Simulation summary

crystal & space group & system & method & remark & electron band mass [m0] \\
\hline
Hf2SnS5Se & P3m1 & - & rev-vdW-DF2 & - & 0.50 \\
cubic BaSr3O4 & Pm-3m & - & TASK & - & 0.52 \\
CoPS & P21/c & - & r²SCAN & - & 1.52 \\
tetragonal Sr2Ca2SbBiO & I4mm & - & GGA-PBEsol & - & 0.16 \\
C10H24P2O4 & C2/m & at 2 GPa & rev-vdW-DF2 & doubtful & 2.71 \\
orthorhombic Al5Ga3N8 & C222 & - & LDA & - & 0.33 \\
rhombohedral PbSrSbBr & R3m & - & LDA & - & 0.23 \\
orthorhombic zinc metastannate (ZnSnO3) & Amm2 & - & GGA-PBEsol & - & 0.22 \\